{"compound": "amorphous oxide of Ga and Zn in the atomic ratio 5:1", "system": "O atom (bonded to 2 Ga and 1 Zn; 3.38 Å from the defect) at an O vacancy with one H 2.1 Å away (charge -1; as H on metal; the missing O was bonded to 3 Ga; the metals nearest to the vacant site are Ga at 1.5 Å, Ga at 1.7 Å, Ga at 2.5 Å, Ga at 3.5 Å and Zn at 3.5 Å)", "method": "r2SCAN meta-GGA", "remark": "not checked against measurements; a learned potential made the glass; metals trap two of the electrons; without the cell's charged background, about 0.2 eV higher per unit of positive charge; with the core hole its sign may differ", "initial-state O 1s core-level binding energy shift relative to the O average in the defect-free film [eV]": 0.21, "initial-state ΔBE(O 1s) vs. the same atom without the defect [eV]": -0.09}
{"compound": "amorphous oxide of Ga and Zn in the atomic ratio 1:1", "system": "O atom (bonded to 1 Ga and 2 Zn; 3.32 Å from the defect) at an O vacancy holding one H (charge -1; as H on metal; the missing O was bonded to 1 Ga and 3 Zn; nearest metals Ga at 1.8 Å, Zn at 2.6 Å, Zn at 2.6 Å, Zn at 2.7 Å and Ga at 2.8 Å)", "method": "r2SCAN meta-GGA", "remark": "not checked against measurements; a learned potential made the glass; metals trap two of the electrons; includes a lasting rearrangement of the glass; without the cell's charged background, about 0.2 eV higher per unit of positive charge; with the core hole its sign may differ", "initial-state O 1s core-level binding energy shift relative to the O average in the defect-free film [eV]": -0.16, "initial-state ΔBE(O 1s) vs. the same atom without the defect [eV]": 0.05}
{"compound": "amorphous Ga2O3", "system": "O atom (bonded to 3 Ga; 3.54 Å from the defect) at an O vacancy with one H 3.0 Å away (charge -1; as H on metal; the missing O was bonded to 3 Ga; the metals nearest to the vacant site are Ga at 1.5 Å, Ga at 1.8 Å, Ga at 2.3 Å, Ga at 3.2 Å and Ga at 3.5 Å)", "method": "r2SCAN meta-GGA", "remark": "not checked against measurements; a learned potential made the glass; metals trap two of the electrons; without the cell's charged background, about 0.2 eV higher per unit of positive charge; with the core hole its sign may differ", "initial-state O 1s core-level binding energy shift relative to the O average in the defect-free film [eV]": 0.24, "initial-state ΔBE(O 1s) vs. the same atom without the defect [eV]": 0.23}
{"compound": "In-Ga-Zn oxide (amorphous, 5:1:3 metal atomic ratio)", "system": "O atom (bonded to 3 In and 1 Zn; 2.80 Å from the defect) at an O vacancy holding one H (charge -1; as H on metal; the missing O was bonded to 3 In and 1 Zn; nearest metals In at 2.0 Å, In at 2.0 Å, Zn at 2.3 Å, In at 2.5 Å and In at 3.7 Å)", "method": "r2SCAN meta-GGA", "remark": "not checked against measurements; a learned potential made the glass; it may ionize in a larger cell; metals trap two of the electrons, and in HSE06 such forms are almost never as stable as charge +1; without the cell's charged background, about 0.2 eV higher per unit of positive charge; with the core hole its sign may differ", "initial-state O 1s core-level binding energy shift relative to the O average in the defect-free film [eV]": -0.08, "initial-state ΔBE(O 1s) vs. the same atom without the defect [eV]": 0.03}
{"compound": "amorphous oxide of In and Ga in the atomic ratio 1:5", "system": "O atom (bonded to 1 In and 2 Ga; 1.95 Å from the defect) at interstitial H (charge +1; as a hydroxyl; nearest metals Ga at 2.4 Å, Ga at 2.6 Å, Ga at 2.9 Å, Ga at 2.9 Å and In at 3.1 Å)", "method": "r2SCAN meta-GGA", "remark": "not checked against measurements; a learned potential made the glass; includes a lasting rearrangement of the glass; without the cell's charged background, about 0.2 eV higher per unit of positive charge; with the core hole its sign may differ", "initial-state O 1s core-level binding energy shift relative to the O average in the defect-free film [eV]": -0.10, "initial-state ΔBE(O 1s) vs. the same atom without the defect [eV]": 0.14}
{"compound": "amorphous oxide of In and Zn in the atomic ratio 1:3", "system": "O atom (bonded to 2 In and 2 Zn; to 2 In and 1 Zn without the defect; 2.69 Å from the defect) at an O vacancy holding two H (charge +2; as one H on metal and a hydroxyl; the missing O was bonded to 3 In and 1 Zn; nearest metals Zn at 1.7 Å, In at 2.0 Å, In at 2.6 Å, In at 3.0 Å and In at 3.6 Å)", "method": "r2SCAN meta-GGA", "remark": "not checked against measurements; a learned potential made the glass; without the cell's charged background, about 0.2 eV higher per unit of positive charge; with the core hole its sign may differ", "initial-state O 1s core-level binding energy shift relative to the O average in the defect-free film [eV]": -0.14, "initial-state ΔBE(O 1s) vs. the same atom without the defect [eV]": 0.31}
{"compound": "amorphous In-Ga-Zn oxide (In:Ga:Zn = 3:2:1)", "system": "O atom (bonded to 1 In, 1 Ga and 1 Zn; 3.07 Å from the defect) at an O vacancy (charge +2; the missing O was bonded to 4 In; nearest metals In at 2.2 Å, In at 2.4 Å, In at 2.5 Å, In at 2.5 Å and In at 3.0 Å)", "method": "r2SCAN meta-GGA", "remark": "not checked against measurements; a learned potential made the glass; without the cell's charged background, about 0.2 eV higher per unit of positive charge; with the core hole its sign may differ", "initial-state O 1s core-level binding energy shift relative to the O average in the defect-free film [eV]": -0.30, "initial-state ΔBE(O 1s) vs. the same atom without the defect [eV]": 0.37}
{"compound": "In-Ga-Zn oxide (amorphous, 3:1:1 metal atomic ratio)", "system": "O atom (bonded to 1 In and 2 Zn; 3.55 Å from the defect) at interstitial H (charge -1; as a hydroxyl; nearest metals Zn at 2.4 Å, Zn at 2.7 Å, In at 2.7 Å, In at 2.9 Å and In at 2.9 Å)", "method": "r2SCAN meta-GGA", "remark": "not checked against measurements; a learned potential made the glass; metals trap two of the electrons, and in HSE06 such forms are almost never as stable as charge +1; includes a lasting rearrangement of the glass; without the cell's charged background, about 0.2 eV higher per unit of positive charge; with the core hole its sign may differ", "initial-state O 1s core-level binding energy shift relative to the O average in the defect-free film [eV]": -0.58, "initial-state ΔBE(O 1s) vs. the same atom without the defect [eV]": 0.08}